According to vdW-DF-C09, SrMg₅ in No. 191 (remark: doubtful: it includes the strain energy of another functional's geometry) has an energy of formation of -0.07 eV per atom.
According to HSE06, beta-SrHN (remark: doubtful: it relaxed to a cell whose proportions differ from the given one's by over 8%) has an energy of formation of -0.69 eV per atom.
According to MACE-MPA-0 (machine-learned potential), a free-standing 2D crystal of CoSBr in No. 12 (1 monolayer) (remark: doubtful: it includes the strain energy of another functional's geometry) has an energy of formation of -0.46 eV per atom.
At the PET-OMat-S (machine-learned potential) level, V₃Mn₂Al₂ in No. 166 shows an energy of formation of -0.28 eV per atom.
According to HSE06, Ba2Ca2Ag4Te3SF4 in I4mm has an energy of formation of -2.06 eV per atom.
According to GAM, chalcopyrite-type BeSiP₂ has an energy of formation of -0.10 eV per atom.
At the PBEsol level, ZnTa₂O₆ in No. 44 shows an energy of formation of -2.55 eV per atom.
According to PBEsol, Mg₃Y₃Au₂Ag in No. 189 has an energy of formation of -0.58 eV per atom.
At the PBEsol level, BaZn₂AlGa₄ in No. 71 shows an energy of formation of -0.24 eV per atom.
At the r²SCAN level, Hf₃Ni₂Si₂Ge₂ in No. 8 shows an energy of formation of -0.67 eV per atom.
At the r²SCAN level, LiScF4 in I41/a shows an energy of formation of -3.91 eV per atom.
According to PBEsol, In₆Al₂N₄AsP₃ in No. 8 has an energy of formation of -0.10 eV per atom.
According to HSE06, Al₃Ga₃As₂Sb₄ in No. 21 has an energy of formation of 0.02 eV per atom.
According to PET-MAD-S 1.6 (machine-learned potential), CaZnP in No. 12 has an energy of formation of -0.89 eV per atom.
At the PBEsol level, Y3Sc3In2N8 in P2/m shows an energy of formation of -1.40 eV per atom.
According to r²SCAN, W₄NbMoGe₄Si₈ in No. 38 has an energy of formation of -0.20 eV per atom.
According to PBEsol, Au5In in R32 has an energy of formation of -0.09 eV per atom.
According to PET-OMAD-S (machine-learned potential), HgGe₂S₂ in No. 166 has an energy of formation of -0.20 eV per atom.
At the HSE06 level, Co₆NiCu₃ in No. 156 shows an energy of formation of -0.01 eV per atom.
At the vdW-DF2 level, SnO₂ in No. 62 (remark: doubtful: it includes the strain energy of another functional's geometry) shows an energy of formation of -1.38 eV per atom. In the lab, SnO2 (rutile, P42/mnm) shows a formation enthalpy of -138.8 kcal/mol, or -2.006 eV/atom.
At the PET-OMAD-S (machine-learned potential) level, Mg₄PdAu₂ in No. 166 shows an energy of formation of -0.59 eV per atom.
According to r²SCAN, ordered K₂SiAs₀.₅P₁.₅ in No. 8 has an energy of formation of -0.60 eV per atom.
According to r²SCAN, Ba2Fe3CuGa10 in Cm (remark: doubtful: it includes the strain energy of another functional's geometry) has an energy of formation of -0.19 eV per atom.
At the PBEsol level, SrMo6S8 in R-3 shows an energy of formation of -0.99 eV per atom.
According to PET-OMat-S (machine-learned potential), Ca₆AuSb₂ in No. 189 has an energy of formation of -0.77 eV per atom.
At the r2SCAN+SOC level, ScPd₂In₇ in No. 139 (remark: doubtful: it includes the strain energy of another functional's geometry) shows an energy of formation of -0.47 eV per atom.
According to r²SCAN, MnFeB₈ in No. 10 has an energy of formation of -0.17 eV per atom.
At the r²SCAN level, La₆Sn₃O₂ in No. 139 shows an energy of formation of -1.71 eV per atom.
According to PET-OMat-S (machine-learned potential), SnPb₅SeTeS₄ in No. 6 has an energy of formation of -0.49 eV per atom.
According to PBEsol, BeZn₂Hg₂Te₅ in No. 1 has an energy of formation of -0.27 eV per atom.
At the WC level, scheelite-type LiLuF₄ (remark: doubtful: it includes the strain energy of another functional's geometry) shows an energy of formation of -3.84 eV per atom.
At the PBEsol level, ordered Ta₀.₅Nb₁.₅Au in No. 74 shows an energy of formation of -0.13 eV per atom.